At the r2SCAN level, Sc4IrZn3 [P4/mmm] shows a bulk modulus of 100 GPa.
At the r2SCAN level, LiCaMoO4Cl [P21/m, no. 11] shows a r2SCAN gap without the coupling of 4.55 eV.
At the r2SCAN level, CrIr2Zn2 [I4/mmm, no. 139] shows a mean Bader basin volume (Cr) of 8.9 Å³, a mean Bader basin volume (Ir) of 18.3 Å³ and a mean Bader basin volume (Zn) of 11.1 Å³.
According to r2SCAN, Sc2HfPt3 [Immm] has a shear modulus of 50.3 GPa, a Young's modulus of 136 GPa, a Poisson ratio of 0.35, a density of 12.7 g/cm³, a hydrostatic bulk modulus of 153 GPa and a universal anisotropy index of 0.48.
According to r2SCAN, TiCu5Zn6 [Immm, no. 71] has a nearest neighbours (Cu–Zn) of 2.48 Å and a nearest neighbours (Ti–Cu) of 2.65 Å.
At the r2SCAN level, Ho3Ir3Ga8 [Immm, no. 71] shows an interband ε2 (0.5 eV) of 57, an interband ε2 (0.75 eV) of 33, an interband ε2 (1 eV) of 34, an interband ε2 (1.25 eV) of 26, an interband ε2 (1.5 eV) of 19 and an interband ε2 (2 eV) of 20.
According to r2SCAN, ScCrIr4Ga2 [P4/mmm, no. 123] has a states at the Fermi level per eV per atom of its element (Sc 3d) of 0.13, a states at the Fermi level per eV per atom of its element (Cr 3d) of 0.44, a states at the Fermi level per eV per atom of its element (Ir 5d) of 0.41, a states at the Fermi level per eV per atom of its element (Ga 4s) of 0.012 and a states at the Fermi level per eV per atom of its element (Ga 4p) of 0.11.
According to r2SCAN+rVV10, Y8Ga3Te4S [R-3m, no. 166] has a mean Bader basin volume (Y) of 17.0 Å³, a mean Bader basin volume (Ga) of 35.1 Å³, a mean Bader basin volume (Te) of 39.6 Å³ and a mean Bader basin volume (S) of 30.0 Å³.
At the r2SCAN level, NbPdAl [Cmcm, no. 63] shows a formation energy of -0.57 eV/atom.
According to HSE06, CoH2Br2 [C2/m] has a calculated band gap of 3.53 eV.
At the r2SCAN+U level, RbNi2F6 [Fd-3m, no. 227] shows a field gradient's asymmetry (F) of 0.33.
At the r2SCAN+rVV10 level, Na6BaBr8 [Fm-3m, no. 225] shows a distance to the next valence band of 0.00 eV.